Computed values

Crystal & Symmetry & Case & measured & Functional & Remark & Result \\
\hline
MnIn$_{2}$TeO$_{8}$ & Cmmm & $\mathrm{Cd_{In}}$ center, substitution level 1/4 & - & PBEsol & - & total spin moment per cell 5 μ_B; highest spin magnetic moment among all atomic sites 2.402 μ_B \\
USbSe & P4/nmm & (100) surface, 4.1 Å film & - & r2SCAN & - & surface energy per unit area 0.60 J/m2 \\
delta-Al$_{3}$Pd$_{2}$ & P$\bar{3}$m1 & - & a = 4.22, c = 5.15 Å (Ni2Al3 type (D5_13), hexagonal, X-ray diffraction) & r2SCAN & - & unit cell dimension a 4.219 Å; cell parameter along the c axis 5.158 Å \\
NiMoB$_{2}$ & Pnma & - & - & r2SCAN & - & electronic DOS in a window of about ±0.4 eV centered on the Fermi energy 0.269 states/eV per atom \\
wolframite-type FeMoO4 & P2/c & (001) surface, 4.9 Å film & - & r2SCAN & - & magnetic moment 0.67 Bohr magnetons per atom \\
InMgBa$_{4}$ & P4/mmm & (110) surface, 9.0 Å thick film & - & r²SCAN+SOC & - & surface energy per unit area 0.40 J/m2 \\
NiCs$_{2}$H$_{4}$ & I4/mmm & - & - & HSE06 & - & calculated E$_{gap}$ 2.78 eV \\
ZnO & I4/m & (110) surface, 5.8 Å thick film & - & r2SCAN & - & surface energy per unit area 0.59 J/m2 \\
Rh$_{20}$Cr$_{3}$V & Fmm2 & - & - & GAM & doubtful: it includes the strain energy of another functional's geometry & ΔE$_{f}$ -0.05 eV atom⁻¹ \\
Pd$_{3}$Y$_{4}$Ge & Pmm2 & $\mathrm{V_{Ge}}$ (q = 0) center, cell size N$_{atoms}$ = 32 & - & r2SCAN & - & electronic DOS in a window of about ±0.4 eV centered on the Fermi energy 0.649 states/eV per atom \\
CoCuK$_{2}$H$_{6}$ & P$\bar{3}$m1 & (11$\bar{2}$0) surface, 5.6 Å thick film & - & PBEsol & - & EA 1.37 eV \\
Ti$_{3}$HfAs$_{2}$P$_{2}$ & P3m1 & (11$\bar{2}$0) surface, 5.3 Å thick film & - & optB88-vdW & doubtful: it includes the strain energy of another functional's geometry & surface energy per unit area 1.82 J/m2 \\
Mo$_{4}$V$_{3}$ & R$\bar{3}$ & - & - & r2SCAN & - & unit cell dimension a 11.52 Å; cell parameter along the c axis 5.304 Å \\
Ga$_{2}$In$_{5}$As$_{2}$Sb$_{5}$ & R3m & $\mathrm{V_{Sb}}$ (q = 0) center (site 1 of 5), cell size N$_{atoms}$ = 42 & - & r2SCAN & - & electronic DOS in a window of about ±0.4 eV centered on the Fermi energy 0.101 states/eV per atom \\
W$_{4}$TaTi$_{3}$ & Cmm2 & (010) surface, 9.0 Å thick film & - & PET-OMAD-S (machine-learned potential) & - & surface energy per unit area 2.62 J/m2 \\
Bi$_{2}$Pb$_{2}$RbCs & Imm2 & - & - & PET-OMAD-S (machine-learned potential) & without LO-TO splitting & highest optical phonon frequency at Γ 92 cm⁻¹ \\